an O vacancy in amorphous In-Ga oxide (In:Ga = 1:2), 180-atom sample no. 4 by HISS + transition-state theory with r2SCAN prefactors (remark: a learned potential made the glass; not checked against measurements; corrected for the glass's own relaxation) → log10 D (cm²/s) at 100 °C, E_F at the CBM, with trapping in charge state 0 -26.0
oxygen vacancy in amorphous indium–gallium oxide (In:Ga atomic ratio 2:1), 180-atom sample no. 4 by HISS + transition-state theory with r2SCAN prefactors (remark: a learned potential made the glass; not checked against measurements; the highest saddle's energy is only estimated) → log10 of the defect diffusivity in cm²/s, charge +2, 100 °C -21.7, log10 of the defect diffusivity in cm²/s, charge +2, 200 °C -17.7, log10 of the defect diffusivity in cm²/s, charge +2, 300 °C -15.0, log10 of the defect diffusivity in cm²/s, charge +2, 400 °C -13.1
H_i in a-In-Ga-Mg-O (In:Ga:Mg = 1:1:1), 154-atom sample no. 1 by HSE06 + transition-state theory with r2SCAN prefactors (remark: a learned potential made the glass; the activation energy is too high, to judge by measurements on In-Ga-Zn oxides; corrected for the glass's own relaxation) → log10 of the defect diffusivity in cm²/s, charge +1, 100 °C -18.8, log10 of the defect diffusivity in cm²/s, charge +1, 200 °C -14.9, log10 of the defect diffusivity in cm²/s, charge +1, 300 °C -12.5, log10 of the defect diffusivity in cm²/s, charge +1, 400 °C -10.8
a-In-Hf-O (In:Hf = 5:1) containing an H_i defect, 155-atom sample no. 2 by DD-PBE0 + transition-state theory with r2SCAN prefactors (remark: a learned potential made the glass; the activation energy is too high, to judge by measurements on In-Ga-Zn oxides) → log10 of the defect diffusivity in cm²/s, charge +1, 100 °C -16.6, log10 of the defect diffusivity in cm²/s, charge +1, 200 °C -13.4, log10 of the defect diffusivity in cm²/s, charge +1, 300 °C -11.3, log10 of the defect diffusivity in cm²/s, charge +1, 400 °C -9.9
interstitial H in amorphous InGaZnO4, 168-atom sample no. 8 by HSE06 + transition-state theory with r2SCAN prefactors (remark: a learned potential made the glass; the activation energy is too high, to judge by measurements; corrected for the glass's own relaxation) → log10 of the defect diffusivity in cm²/s, charge +1, 100 °C -18.9, log10 of the defect diffusivity in cm²/s, charge +1, 200 °C -15.3
H_i in a-In-Hf-Zn-O (In:Hf:Zn = 3:1:2), 145-atom sample no. 4 by HSE06 + transition-state theory with r2SCAN prefactors (remark: a learned potential made the glass; the activation energy is too high, to judge by measurements on In-Ga-Zn oxides) → log10 of the defect diffusivity in cm²/s, charge +1, 100 °C -18.3, log10 of the defect diffusivity in cm²/s, charge +1, 200 °C -15.0, log10 of the defect diffusivity in cm²/s, charge +1, 300 °C -12.8, log10 of the defect diffusivity in cm²/s, charge +1, 400 °C -11.2
interstitial H in amorphous In-Ga-Sn-Zn oxide (In:Ga:Sn:Zn = 2:1:1:2), mean over samples by HSE06 (relaxed in HSE06) + transition-state theory with r2SCAN prefactors (remark: a learned potential made the glass; the activation energy is too high, to judge by measurements on In-Ga-Zn oxides) → log10 D (cm²/s) at 100 °C, E_F at the CBM, with trapping in charge state -1 -18.6, log10 D (cm²/s) at 200 °C, E_F at the CBM, with trapping in charge state -1 -14.9, log10 D (cm²/s) at 300 °C, E_F at the CBM, with trapping in charge state -1 -12.5, log10 D (cm²/s) at 400 °C, E_F at the CBM, with trapping in charge state -1 -10.8
interstitial H in amorphous In-Mg oxide (In:Mg = 5:1), 145-atom sample no. 1 by DD-PBE0 + transition-state theory with r2SCAN prefactors (remark: a learned potential made the glass; the activation energy is too high, to judge by measurements on In-Ga-Zn oxides) → log10 of the defect diffusivity in cm²/s, charge +1, 100 °C -19.2, log10 of the defect diffusivity in cm²/s, charge +1, 200 °C -15.6, log10 of the defect diffusivity in cm²/s, charge +1, 300 °C -13.3, log10 of the defect diffusivity in cm²/s, charge +1, 400 °C -11.7